{"compound": "aqueous oxidation of the Ge-H bond of Ge(GeH3)3-H (a germanium cluster model) by H2O2 with HCl", "system": "1 mol dm⁻³ preassociated etchant, 3 further water molecules treated explicitly, oxidation in one elementary step", "method": "B3LYP-D4/C-PCM", "remark": "this method missed its lab check; ωB97M-V's barriers for Ge and SiGe are far above those from measured etch rates", "Gibbs free energy at 25 °C of the upper point relative to the lower point (points taken from the ωB97M-V barrier) [kJ mol⁻¹]": 96.7}
{"compound": "breaking of the Si-O bond in a cluster model of SiO2, Si(OH)2F-OSiH3, by H3PO4 with H3O⁺ participation in the aqueous phase", "system": "3 extra explicit H2O, [preassociated etchant] = 1 M, associative mechanism", "method": "B3LYP-D4/C-PCM", "remark": "this method missed its lab check", "Gibbs free energy at 25 °C of the upper point relative to the lower point (points taken from the ωB97M-V barrier) [kJ mol⁻¹]": 60.3}
{"compound": "the aqueous cleavage of the In-O bond of InCl2(H2O)-OIn(OH)2(H2O) (a cluster model of In2O3) by HCl", "system": "3 further explicit waters, etchant at 1 mol/L, its parts already together, a path on which the metal first binds the new group", "method": "B3LYP-D4/C-PCM", "remark": "this method missed its lab check; the metal has fewer neighbors than in many solids, so may react far more easily than its film; the metal may hold too few waters; ωB97M-V's barriers on metals are below measured ones; forms with a further bridge, which can be much lower, were left out", "Gibbs free energy at 25 °C of the upper point relative to the lower point (points taken from the ωB97M-V barrier) [kJ mol⁻¹]": 37.1}
{"compound": "the aqueous cleavage of the Ge-Si bond of GeH2(OH)-SiH3 (a cluster model of SiGe) by OH⁻ with N(CH3)4⁺", "system": "3 further explicit waters, etchant at 1 mol/L, its parts already together, associative path", "method": "B3LYP-D4/C-PCM", "remark": "this method missed its lab check; ωB97M-V's barriers for Ge and SiGe are far above those from measured etch rates", "Gibbs free energy at 25 °C of the upper point relative to the lower point (points taken from the ωB97M-V barrier) [kJ mol⁻¹]": 104.2}